formula  space group  theory  formation energy [eV per atom]
tetragonal Br6HfRb2  I4/m, no. 87  LDA  -2.1